{"compound": "monoclinic Rb2HgSe2", "space_group": "C2/m", "system": "fixed Cs2HgSe2 cell", "method": "r²SCAN+D4", "remark": "doubtful: a control may not isolate what it is meant to, or may not be quite as described", "hole effective mass (harmonic mean over directions) [m_e]": 1.220}
{"compound": "wurtzite lithium bromide", "space_group": "P6_3mc", "system": "at a pressure of 3 GPa", "method": "r2SCAN", "hole effective mass (harmonic mean over directions) [m_e]": 1.021}
{"compound": "trigonal Na2ThP2", "space_group": "P-3m1", "method": "HSE06", "remark": "doubtful", "hole effective mass (harmonic mean over directions) [m_e]": 0.950}
{"compound": "rhombohedral K2InBiBr6", "space_group": "R3", "method": "PBEsol", "hole effective mass (harmonic mean over directions) [m_e]": 0.250, "polycrystalline shear modulus in the Voigt-Reuss-Hill approximation [GPa]": 4.70, "Hill-averaged Young's modulus [GPa]": 12.86, "C11 [GPa]": 23.62, "C12 [GPa]": 15.13}
{"compound": "monoclinic C6H8Br2N2Ni", "space_group": "P2/c", "method": "SOGGA", "remark": "doubtful", "hole effective mass (harmonic mean over directions) [m_e]": 2.741}
{"compound": "rhombohedral CuGaTi2O6", "space_group": "R3", "system": "-2.4% (10-10) biaxial strain", "method": "PBEsol", "remark": "doubtful", "hole effective mass (harmonic mean over directions) [m_e]": 4.024}
{"compound": "CdC2N2S2", "space_group": "C2/c", "method": "r2SCAN", "remark": "doubtful", "hole effective mass (harmonic mean over directions) [m_e]": 1.461}
{"compound": "triclinic Cu3AgNb4O12", "space_group": "P1", "system": "at a pressure of 7.5 GPa", "method": "r2SCAN", "hole effective mass (harmonic mean over directions) [m_e]": 2.465}
{"compound": "trigonal Al6Se5S", "space_group": "P3m1", "system": "-1.5% (0001) biaxial strain", "method": "rev-vdW-DF2", "hole effective mass (harmonic mean over directions) [m_e]": 0.447, "E(ε) − E(0) [meV per atom]": 4.172, "half-trace of the in-plane stress tensor (compression negative) [GPa]": -1.805}
{"compound": "Pb2UP2O10", "space_group": "C2/m", "method": "PBEsol", "remark": "doubtful", "hole effective mass (harmonic mean over directions) [m_e]": 4.669}
{"compound": "PbCdS2", "space_group": "I-42d", "method": "r2SCAN", "remark": "doubtful", "hole effective mass (harmonic mean over directions) [m_e]": 1.378}
{"compound": "trigonal ZnHfF6", "space_group": "P-31c", "method": "r2SCAN", "remark": "doubtful", "hole effective mass (harmonic mean over directions) [m_e]": 2.783}
{"compound": "rhombohedral strontium nitride iodide (Sr2NI)", "space_group": "R-3m", "method": "r2SCAN", "remark": "doubtful", "hole effective mass (harmonic mean over directions) [m_e]": 3.187}
{"compound": "hexagonal LiO", "space_group": "P63/mmc", "method": "PBEsol+D3(BJ)", "remark": "doubtful", "hole effective mass (harmonic mean over directions) [m_e]": 2.492}
{"compound": "alpha-PbO2-type germania", "method": "PBEsol", "remark": "doubtful", "hole effective mass (harmonic mean over directions) [m_e]": 0.830}
{"compound": "tetragonal Zn2HgS2Te", "space_group": "I-4m2", "method": "optB86b-vdW", "hole effective mass (harmonic mean over directions) [m_e]": 0.123}
{"compound": "tetragonal InAl4P4As", "space_group": "I-4", "method": "v2-sregTM", "hole effective mass (harmonic mean over directions) [m_e]": 0.330}
{"compound": "tetragonal Ga2Al4P3Sb3", "space_group": "P-4m2", "method": "PBEsol+D3", "hole effective mass (harmonic mean over directions) [m_e]": 0.183}
{"compound": "tetragonal AgGa2PSe2", "space_group": "I-4m2", "method": "vdW-DF-cx", "remark": "doubtful: the gap is so narrow that the bands may be inverted", "hole effective mass (harmonic mean over directions) [m_e]": 0.119}
{"compound": "tetragonal Cs2InH5", "space_group": "P4/mmm", "method": "BLYP", "hole effective mass (harmonic mean over directions) [m_e]": 0.856}
{"compound": "cubic HfSi3C4", "space_group": "P-43m", "system": "Imm2 site ordering, fraction of unlike pairs = 50%", "method": "LDA (VWN)", "hole effective mass (harmonic mean over directions) [m_e]": 0.774}
{"compound": "orthorhombic RbHg2GaTe4", "space_group": "I222", "system": "fixed RbHg2InTe4 cell", "method": "vdW-DF-cx", "remark": "doubtful", "hole effective mass (harmonic mean over directions) [m_e]": 1.411}
{"compound": "Li2MgSnS4", "space_group": "I-4", "method": "LDA", "hole effective mass (harmonic mean over directions) [m_e]": 0.720}
{"compound": "tetragonal Sr4Hf3O10", "space_group": "I4/mmm", "system": "-0.5% (110) biaxial strain", "method": "r2SCAN", "hole effective mass (harmonic mean over directions) [m_e]": 1.369, "E(ε) − E(0) [meV per atom]": 0.752, "half-trace of the in-plane stress tensor (compression negative) [GPa]": -1.513}